Simulation summary

Formula; Symmetry; Case; Theory; Remark; Transition level above valence band (0/-1) [eV]; Transition level below conduction band (0/-1) [eV]
hexagonal CuSbSr; P63/mmc; native Sb interstitial; r2SCAN+rVV10 with HSE06 band edges; further charges may be stable; 0.01; 0.40
SrYF5; C2/c; Li on Sr's site; r2SCAN with HSE06 band edges; further charges may be stable; 2.49; 7.00